carborundum (SiC), point defect P_{Si} in a sheet, 4.17% P
functional: PBEsol
net magnetic moment of the simulation cell (spin only): 1 Bohr magnetons
largest single-site spin moment (m_max): 0.126 Bohr magnetons